| crystal | symmetry | method | remark | heat of formation [eV atom⁻¹] |
|---|---|---|---|---|
| Rb$_{2}$MnFeC$_{6}$N$_{6}$ | Fm$\bar{3}$m | mBEEF | doubtful: it includes the strain energy of another functional's geometry | -0.3 |
| Nb$_{8}$CuNi$_{3}$Pt$_{12}$ | R$\bar{3}$m | BEEF-vdW | - | -0.3 |
| Ta$_{5}$C$_{6}$ | Cmmm | BLYP | doubtful: it includes the strain energy of another functional's geometry | -0.3 |
| SrYLuF$_{8}$ | C2/m | PET-MAD-S 1.6 (machine-learned potential) | - | -4.4 |